First-principles data

[DD-r2SCAN] monoclinic HfO2, substitutional Fe on the Hf site, spin-polarized, total moment 5 μB at charge state -1 and 4 μB at charge state -2 (remark: the host also self-traps holes; such values missed their lab check): vertical emission energy if radiative (hole capture at charge -2) = 3.13 eV, vertical photoionization energy (hole release from charge -1) = 5.10 eV